First-principles data

gas-phase proton-transfer reaction NbCl<sub>5</sub> + HBr → NbBrCl<sub>4</sub> + HCl
functional: ωB97M-V//ωB97X-D3(BJ)
remark: this method missed its lab check on activation energies
activation enthalpy at 298 K relative to the separated reactants on the singlet surface: 20.9 kJ mol⁻¹

monoclinic hafnium dioxide, complex formed by interstitial Li and substitutional Si on the Hf site, charge +1, atom: O with 1 Si at 1.80 Å, 1 Li at 1.99 Å and 2 Hf at 2.30 to 2.34 Å, 1.8 Å from the defect
functional: HSE06 ΔSCF on r2SCAN geometries
remark: such values missed their lab check
O 1s BE shift referenced to the same crystallographic site in the pristine host: 0.55 eV
O 1s core-level binding energy shift relative to the average over O sites in the perfect crystal: 0.29 eV

rhombohedral barium titanium oxide, substitutional Pd on the Ba site
functional: r2SCAN
remark: the spin is unsure
Pd site-projected magnetic moment inside the PAW augmentation sphere, defect charge -1: 0.80 μB

the aqueous cleavage of the Si-O bond of Si(OH)3-OH by H3PO4, 6 further explicit waters, etchant at 1 mol/L, associative path
functional: PBE0-D3(BJ)/SMD//B3LYP-D4
remark: this method missed its lab check; the change with temperature is unreliable
log10 of the pseudo-first-order Eyring rate constant per bond in s⁻¹ at 80 °C and 1 mol/L etchant: 1.7
log10 of the pseudo-first-order Eyring rate constant per bond in s⁻¹ at 160 °C and 1 mol/L etchant: 1.8

baddeleyite (zirconium oxide), substitutional Ir on the Zr site, net spin 1 μB at charge 0 and 0 μB at charge -1
functional: r2SCAN
remark: such energies were too low in their lab check
classical (Franck-Condon) emission energy for radiative electron capture at charge 0: 1.38 eV
vertical defect-to-conduction-band transition energy, initial charge -1: 2.89 eV

CoCp(CO)2 adsorbed on bare GaN(10-10), coverage 1.01 per nm², intact
functional: r2SCAN+rVV10
shortest bond length between an Co atom of the adsorbate and an Ga atom of the surface: 2.44 Å
shortest bond length between an O atom of the adsorbate and an Ga atom of the surface: 2.15 Å
shortest bond length between an C atom of the adsorbate and an N atom of the surface: 1.38 Å
largest change in d(Co–C) from the free to the adsorbed molecule: 0.213 Å
largest change in d(C–O) from the free to the adsorbed molecule: 0.112 Å
maximum adsorption-induced C–C bond length change: 0.018 Å

clean (10-10) AlN, reaction B(C2H5)3(g) → B(C2H5)2* + C2H5* (dissociative adsorption; B(C2H5)2 goes to the N atom and C2H5 to the Al atom) at two bonded surface atoms (bare Al and bare N), 1.23 nm² cell
functional: HSE06-D3(BJ)//r2SCAN+rVV10
remark: r2SCAN+rVV10 missed its lab check on barriers
ΔE‡ relative to the adsorbed reactants: 0.02 eV
E(TS) − E(separated reactants): -2.36 eV
activation energy of the backward reaction: 0.38 eV

amorphous In-Zn mixed oxide with a molar In-to-Zn ratio of 2:1, Zn atom (bonded to 4 O and 1 H; to 4 O without the defect; 2.19 Å from the defect) at interstitial H (charge -1; as H on metal; nearest metals In at 1.8 Å, Zn at 2.2 Å, Zn at 2.5 Å, In at 2.7 Å and In at 3.0 Å)
functional: LAK on r2SCAN geometries
remark: such values missed their lab check; a learned potential made the glass; usually not the lowest form at this charge; includes a lasting rearrangement of the glass
⁶⁷Zn quadrupolar coupling constant C_Q: -20.5 MHz